Calculated properties

Within rev-vdW-DF2, the CH3CH(CH3)CH2CH(CH3)CH3/Ru(10-11) adsorption system (remark: this method missed its lab check) is found to have an E_ads (negative if bound) of -0.80 eV and an energy of formation from CH4(g) and H2(g) of 2.95 eV. tetragonal YPd5Al2 (I4/mmm) (structure optimized with r2SCAN) was studied in HSE06 + Boltzmann transport with a constant relaxation time (remark: the same calculation in r2SCAN missed its lab check on Hall coefficients for a constant mean free path; the mean Hall coefficient's sign depends on the scattering that is assumed; so anisotropic that a polycrystal's value can lie far from the mean), where its ordinary RH at 295 K (H ∥ a, low-field limit, negative if electron-like) equals -5.48 ×10⁻¹⁰ m³/C, its low-field ordinary Hall coefficient RH at 295 K for B ∥ c equals 0.862 ×10⁻¹⁰ m³/C and its ordinary Hall coefficient R0 in the weak-field limit at 295 K, averaged over directions (negative for electron-like carriers) equals -3.36 ×10⁻¹⁰ m³/C. The reaction Mo(CO)6 → MoC6O6(NH2)* (in which the surface's Si-N bond parts, with what it took from the surface in brackets) at a full inhibitor layer of hexafluoroacetylacetone (enol) (bound by Hhfac + NH2* → C5HO2F6* + NH3; 1.7 per nm²), less one molecule per cell, on NH2/NH-terminated amorphous Si3N4 (4.3 NH2/nm², 4.3 NH/nm²) (1.16 nm² slab cell, gas phase at 10 Pa) was studied in transition-state theory on HSE06-D3(BJ)//r2SCAN+rVV10 (remark: not checked against measurements; its edge-sharing tetrahedra may be unusually reactive; one patch of a glass that a learned potential made; the slab has a lower form; with estimated vibrations), where its log10 of the net rate per site in s⁻¹ at 150 °C, ignoring competing reactions equals -11.3, its log10 of the net rate per site in s⁻¹ at 250 °C, ignoring competing reactions equals -9.6 and its log10 of the net rate per site in s⁻¹ at 350 °C, ignoring competing reactions equals -8.5. Within r2SCAN+rVV10//rev-vdW-DF2, the ligand dissociation step Al(CH3CH(CH3)O)(C2H5)_ads → Al(CH3CH(CH3)O)_ads + C2H5_ads on the Al-terminated Al3Ti(110) slab (remark: the same calculation in rev-vdW-DF2 missed its lab check; the top lies below the separated reactants or products) is found to have an ETS − EIS, with the adsorbed reactant as initial state of 0.91 eV. the fifth transition state in the aqueous cleavage of the Si-N bond of Si(NH2)3-N(SiH3)2 (a cluster model of silicon nitride) by HF (3 further explicit waters, etchant at 1 mol/L, associative path; at this point: Si-N breaks) was studied in ωB97M-V/SMD//B3LYP-D4, where its Wiberg bond index (WBI) for the Si-N bond to the departing group equals 0.27, its IAO partial charge of the central Si equals 1.76 e and its intrinsic atomic orbital (IAO) charge of the departing nitrogen equals -1.11 e. the gas-phase reaction Al(CH3CH(CH3)O)(CH3)2 + Si(NH2)4 → Al(NHSi(NH2)3)(CH3)2 + CH3CH(CH3)OH (second reactant: a molecular model of an amino group; surface modeled: silicon nitride) was studied in ωB97X-D3(BJ), where its molar activation entropy from infinitely separated reactants along the singlet reaction path at 1 bar and 298 K equals -200.5 J/(mol K) and its ZPE correction to the singlet barrier height measured from the isolated reactants equals -2.3 kJ mol⁻¹. Within r2SCAN-D4//PBE0-D3(BJ), the gas-phase reaction Cu(acac)2 → Cu(acac)(CH3) + CH3C(O)CHCO (acac: acetylacetonate) (remark: the same calculation in ωB97M-V missed its lab check on main-group barriers; the saddle lies below the separated products; a bond opens before this saddle, over an unknown barrier) is found to have a ΔH‡_298 (single step) of 203.4 kJ mol⁻¹. Within PBEsol on HSE06 geometries, interstitial nitrogen (N_i) in α-Al2O3 (charge 0, spin 1/2, about C1 symmetry, nucleus: Al with 5 O at 1.80 to 2.00 Å and 1 N at 2.04 Å, 2.04 Å from the atom with the most spin) is found to have a quadrupole coupling constant CQ(²⁷Al) of -3.86 MHz and an integrated spin magnetization in the atom's Voronoi volume of 0.031 electrons. Within HSE06 on r2SCAN geometries, an O atom (bonded to 1 In and 2 Ga; 3.13 Å from the defect) at an O vacancy (charge 0; the missing O was bonded to 1 In and 2 Ga; nearest metals Ga at 1.6 Å, Ga at 1.7 Å, In at 2.2 Å, In at 3.3 Å and Ga at 3.5 Å) in amorphous oxide of In and Ga in the atomic ratio 1:2 (remark: such values missed their lab check; a learned potential made the glass) is found to have a ¹⁷O quadrupole coupling constant (C_Q) of 4.78 MHz. SiMe3(NMe2) adsorbed on hydroxylated bixbyite In2O3(111), with 3.4 bridging OH per nm² (coverage 0.56 per nm², intact) was studied in ωB97M-V//r2SCAN+rVV10 (remark: not checked against measurements), where its adsorption energy E_ads (negative = exothermic) equals -1.05 eV. Within r2SCAN ΔSCF, the nitrogen–aluminum complex (NO–AlZn) in ZnO (charge 0, atom: N with 1 Al at 1.81 Å and 3 Zn at 1.94 to 1.95 Å, part of the defect) (remark: such values missed their lab check) is found to have a N 1s core-level shift with respect to N_O in the -1 charge state of 0.72 eV, a N 1s BE shift due to initial-state effects, relative to the N-on-O defect at q = -1 of 0.45 eV and a core-hole screening contribution to the N 1s binding-energy shift with respect to substitutional N_O with charge -1 of 0.27 eV. Within PBEsol, the metal-to-metal interface of bcc W(110) with an interfacial Cl dose of 3.5 × 10¹⁴ at/cm² (stack given from the bottom upwards, close-packed rows aligned) (remark: the same calculation in r2SCAN missed its lab check; an idealized interface; a lower structure may exist) is found to have a lowest work of separation over all cuts of 4.17 J m⁻². An In atom (with a share of the trapped electrons; neighbours O at 2.16, 2.21, 2.22 and 2.34 Å; nearest metal In at 2.83 Å; 3.59 Å from the defect) at interstitial H (charge -1; as a hydroxyl; nearest metals Zn at 2.3 Å, In at 2.6 Å, In at 2.7 Å, In at 3.0 Å and In at 3.0 Å) in amorphous phase of In-Ga-Zn-O with 2:1:1 cation stoichiometry was studied in LAK on r2SCAN geometries (remark: such values missed their lab check, which had only other elements; a learned potential made the glass; it may ionize in a larger cell; metals trap two of the electrons, and in HSE06 such forms are almost never as stable as charge +1), where its ¹¹⁵In C_Q equals -228 MHz and its quadrupolar asymmetry parameter ηQ equals 0.54. The reaction Mo(CO)5* + H2 → Mo(CO)5(H2) (which leaves the surface) on amorphous MoO3 with 4.1 OH per nm² (a model of molybdenum's native oxide), carrying the product of Mo(CO)6 → Mo(CO)5* + CO (1.46 nm² cell) was studied in optB88-vdW//r2SCAN+rVV10 (remark: not checked against measurements; one patch of a glass that a learned potential made; the precursor's own reaction is doubtful), where its reaction energy from the separated reactants to the separated products equals 1.00 eV. Within HSE06 (partly with r2SCAN force constants) + T-matrix and Boltzmann transport, substitutional silver (AgC) in cubic C (Fd-3m) (neutral charge state, spin moment 3 μB, defect density 1×10²⁰ cm⁻³, within the RTA at 300 K) (remark: the same calculation in r2SCAN missed its lab check; leaves out scattering by the defect's spin or reorientation; from a small supercell, whose images affect the defect strongly) is found to have a frequency below which phonons contribute 50% of κL of 12 THz and a phonon mean free path ℓ at which the normalised accumulated κ is 50% of 190 nm. Within r2SCAN+rVV10, Sc-doped layered hexagonal GaN (37.5% of cation sites, layers held flat) (zero stress, one Ga30Sc18N48 special quasirandom structure (SQS)) is found to have a volume/cation of 23.60 Å3 and a c-to-a ratio of 1.306. the pre-reaction complex of the gas-phase insertion WO2Cl2 + SiF2 → WO2(SiClF2)Cl (2S+1 = 1) was studied in PBE0-D3(BJ)//ωB97X-D3(BJ) (remark: not checked against measurements), where its enthalpy at 298 K with respect to the infinitely separated reactants equals -44.1 kJ mol⁻¹. w-Al0.75Sc0.25N:Ga with Ga at 16.7% of cation sites ((0001) film, in-plane biaxial strain -2%, a single quasi-random Al28Sc12Ga8N48 configuration) was studied in r2SCAN+rVV10 (remark: this method missed its lab check), where its electromechanical coupling coefficient k_t² equals 6.5 %. Within CCSD(T)//PBE0-D3(BJ), the gas-phase reaction Al(CH3)2F → Al(CH3)F + CH3 (remark: not checked against measurements) is found to have a ΔH_rxn at 298 K of 347.1 kJ mol⁻¹. a single layer of SnS-type GeSe (at -2% strain along the armchair axis with the other axis held, in a form with no polar shift, on the polar form's lattice) was studied in PBEsol (remark: not checked against measurements), where its total energy with respect to the polar structure equals 12.77 meV per 4-atom cell. The removal of one surface atom as ZrBr4(g) on initially unmodified, bare monoclinic ZrO2(-111) in which 3.0 O per square nanometre have each given way to 2 Br (cell area 1.33 nm²) was studied in RPBE//r2SCAN+rVV10 (remark: not checked against measurements; an upper bound), where its E_removal (easiest site found, any ligands from the surface) equals 1.48 eV. Within PBEsol on rescaled r2SCAN geometries (VASP), Al on Ga's site at the coherent twin boundary on (111) in cubic GaP (F-43m) (ortho-twin, in the 0 charge state) (remark: not checked against measurements) is found to have an E_seg at the site nearest the fault plane, negative for binding of 0.001 eV and a minimum segregation energy among sites near the fault, negative if attractive of -0.009 eV. Within a collision-limit estimate on PBE0-D3(BJ), the gas-phase reaction Mo(NEtMe)4 → Mo(NEtMe)3 + NEtMe (remark: not checked against measurements) is found to have a log10 of an upper bound on the high-pressure rate constant in s⁻¹ at 200 °C of -6.5, a log10 of an upper bound on the high-pressure rate constant in s⁻¹ at 300 °C of -1.5 and a log10 of an upper bound on the high-pressure rate constant in s⁻¹ at 400 °C of 2.0. the gas-phase reaction Te(OEt)2 → Te(OH)(OEt) + C2H4 was studied in transition-state theory on CCSD(T)//PBE0-D3(BJ) (remark: not checked against measurements), where its log10(k∞/s⁻¹) at 200 °C equals -13.3, its log10(k∞/s⁻¹) at 300 °C equals -8.4 and its log10(k∞/s⁻¹) at 400 °C equals -5.0.